DFT results

SiF$_{3}$N(CH$_{3}$)$_{2}$ adsorbed on the Co/Si-terminated CoSi$_{2}$(110) surface by rev-vdW-DF2 => C-N bond length of the adsorbed species 1.50 Å, N-Si bond length of the adsorbed species 1.75 Å, length of the longest Si-F bond within the adsorbed species 1.59 Å